First-principles data

monoclinic Al5Ni2Co2Pt (space group Cm, no. 8) / PBEsol+DMFT / calculated band gap 0.00 eV
monoclinic SnIrSe(001) surface (space group P2_1/c, no. 14), t_film = 8.9 Å / N12-SX (remark: doubtful) / work function 4.76 eV
Hf2Rh2In (space group P4/mbm), (101) surface, 10.3 Å film / DFT-PBEsol / surface energy 1.95 J/m2
cubic AlB3N4 (space group P-43m, no. 215), neutral native N interstitial, 32-atom host supercell / DFT-HSE06 / largest shift of a host atom 0.682 Å
orthorhombic RhMgSi2(010) surface (space group Cmcm, no. 63), t_film = 8.9 Å / HSE12s / calculated band gap 0.00 eV
monoclinic AuCsSe2S(001) surface (space group C2/c, no. 15), t_film = 3.5 Å / MS0 / electron affinity 2.47 eV
Co3PtNi2 (space group P3m1), (11-20) surface, 7.7 Å film / DFT-PBEsol / work function 4.72 eV
Mg4Rh2AuCu (space group R-3m), neutral Au vacancy, 32-atom cell / DFT-HSE06 / density of states within about 0.4 eV of the Fermi level 0.309 states/eV per atom
SrGeF6 (space group Fm-3m), (001) surface, 12.6 Å film / r²SCAN+rVV10 / surface energy 0.36 J/m2
orthorhombic Zn2NBr(100) surface (space group Pna2_1, no. 33), t_film = 12.4 Å / DFT-PBEsol / surface energy 0.66 J/m2
rhombohedral CuCo3AlTa (space group R3m, no. 160) / EAM (force field) / bulk modulus 154 GPa
trigonal La2H2Cl3I (space group P3m1, no. 156), neutral native La interstitial, 32-atom supercell, referenced to the pure elements / r²SCAN+rVV10 (remark: doubtful: it includes the strain energy of another functional's geometry) / formation energy 1.26 eV
monoclinic BiAgSrSe3 (space group P2_1/m, no. 11) / HLE17 (remark: doubtful) / hole mass (harmonic mean over directions) 1.472 m_e
cubic Fe2MnSi (space group Fm-3m, no. 225), Cr at the Si position, 1/8 substitution / PBEsol+DMFT / largest lasting moment of a d shell in the paramagnet 2.962 μB / largest instantaneous moment of a d shell 3.240 μB
monoclinic Ge6Si3C (space group Cm, no. 8) / optB88-vdW / density of states within about 0.4 eV of the Fermi level 0.056 states/eV per atom
tetragonal Zr4HfC4N(110) surface (space group I4/mmm, no. 139), t_film = 9.3 Å / DFT-PBEsol / work function 3.63 eV